With r²SCAN+rVV10, we obtain for BaAuBi₂ (space group Cmcm, #63) a wavelength at the reflectance minimum of 510 nm and a reflectance at the dip of 41 %.
With r2SCAN, we obtain for Ru5Pt (space group Amm2) a Ru 4d partial density of states at the Fermi level per eV per Ru atom of 0.73 and a Pt 5d partial density of states at the Fermi level per eV per Pt atom of 0.46.
Calculations on SrAgScS₃ (space group P2₁/m, #11) with r2SCAN yield a C11 of 71.5 GPa, a C12 of 33.1 GPa, a C13 of 47.5 GPa, a C22 of 124 GPa, a C23 of 42.2 GPa and a C33 of 103 GPa.
With r²SCAN+rVV10, we obtain for C₉H₁₂INO₃ (space group P2₁, #4) a Pugh ratio (K/G) of 2.60, a v_l of 3.51 km s⁻¹, a shear sound velocity of 1.77 km s⁻¹, a Debye velocity of 1.98 km s⁻¹, a Debye temperature of 274 K and a minimum lattice thermal conductivity of 0.84 W/m·K.
Calculations on Pr2MgIrO6 (space group P21/c) with r2SCAN yield a shear modulus of elasticity of 65.1 GPa, an elastic modulus (E) of 173 GPa, a transverse contraction ratio of 0.33, a ρ of 8.02 g/cc, a hydrostatic bulk modulus of 167 GPa and an A^U of 0.99.
Calculations on C₁₆H₂₆NiO₂S₄ (space group P1̄, #2) with r²SCAN+rVV10 yield a shortest H–C distance of 1.09 angstrom, a shortest C–O distance of 1.30 angstrom, a shortest C–S distance of 1.70 angstrom and a shortest Ni–S distance of 2.20 angstrom.
With r2SCAN, we obtain for Fe₅Al₃ (space group Im3̄m, #229) a g(E_F) of 0.78 per eV per atom.
Calculations on Tl3Zn2Cl2F5 (space group I4/mmm) with r²SCAN+rVV10 shifted to the HSE06 gap yield a refractive index perpendicular to the c axis at 589 nm of 2.04 and an index of refraction for c-polarized light (589 nm) of 2.00.
Calculations on BaAgPuSe₃ (space group Cmcm, #63) with r²SCAN+rVV10 yield a shortest Ag–Se distance of 2.62 angstrom, a shortest Pu–Se distance of 2.93 angstrom and a shortest Ba–Se distance of 3.23 angstrom.
Calculations on Na2OsO5(O2) (space group P21) with r2SCAN yield a mean Bader atomic volume of sodium of 9.0 Å^3, a mean Bader atomic volume of osmium of 10.9 Å^3 and a mean Bader atomic volume of oxygen of 17.5 Å^3.
With HSE06, we obtain for SrCa₃Ru₂O₈ (space group Iba2, #45) a calculated bandgap energy of 0.00 eV.
With r2SCAN, we obtain for Sc₂IrGe₂ (space group C2/m, #12) a mean imaginary dielectric constant ε₂ due to interband transitions at wavelengths of 800 to 2500 nm of 26.
Calculations on CsBa₂Nb₃O₁₀ (space group P4/mmm, #123) with r2SCAN yield a shortest Nb–O distance of 1.75 angstrom, a shortest Ba–O distance of 2.76 angstrom and a shortest Cs–O distance of 3.22 angstrom.
With HSE06, we obtain for K₂Mg₃H₈ (space group C2/m, #12) a calculated bandgap energy of 4.41 eV.
Calculations on AgGaGeO₄ (space group I4̄, #82) with HSE06 yield a calculated E_g^dir of 3.32 eV and a calculated band gap in the presence of spin-orbit coupling of 2.86 eV.
With r2SCAN, we obtain for ZrIr₅ (space group Cmmm, #65) a C44 of 218 GPa, a C55 of 212 GPa and a C66 of 193 GPa.
With r2SCAN, we obtain for CaZn6Ge2 (space group P4/mmm) a calculated bandgap energy of 0.00 eV.
With r²SCAN + spin-orbit coupling, we obtain for RbH₂AsO₄ (space group Fdd2, #43) a spin splitting of the valence band of 0.00 meV and a spin-splitting energy ΔE (CB) of 0.00 meV.
Calculations on half-Heusler HfCoAs with r2SCAN yield an E_hull of 0.0 meV/atom, a cohesive energy of 5.47 eV per atom, a ρ of 10.81 g/cc and a formation energy per atom including spin-orbit coupling of -0.817 eV per atom.
Calculations on Sc5ZrZn4 (space group P4/mmm) with r2SCAN yield a reflectance (λ = 450 nm) of 47 %, a reflectance (λ = 550 nm) of 48 %, a reflectance (λ = 633 nm) of 50 % and a reflectance (λ = 650 nm) of 50 %.
Calculations on ErPd3S4 (space group Pm-3n) with r2SCAN (remark: metallic, and in good metals electrons carry most of the heat) yield a κ_el at 300 K from the Wiedemann–Franz relation of 7.5 W/m·K, a Pugh ratio (K/G) of 4.37, a v_l of 4.72 km s⁻¹, a shear sound velocity of 1.97 km s⁻¹, a Debye velocity of 2.23 km s⁻¹, a Debye temperature of 252 K and a minimum lattice thermal conductivity of 0.69 W/m·K.
With r2SCAN, we obtain for LaY₂Sc₂ (space group P4/mbm, #127) a ħω_p of 1.95 eV, a r.m.s. Fermi speed of 2.14 ×10⁵ m/s, a bulk resistivity × electron mean free path of 29.7 ×10⁻¹⁶ Ω m², a minimum plasma frequency of 1.77 eV, a largest intraband plasma frequency of 2.26 eV and a product of resistivity and electron mean free path along the most favourable axis of 22.5 ×10⁻¹⁶ Ω m².
With r²SCAN + spin-orbit coupling, we obtain for Mg₃Ge₂O₅(OH)₄ (space group P31m, #157) a spin splitting of the valence band of 0.00 meV and a spin-splitting energy ΔE (CB) of 0.00 meV.
Calculations on C₂₄H₂₆Br₂Si₂ (space group P1̄, #2) with r²SCAN+rVV10 yield an effective mass of electrons of 26.00 m₀.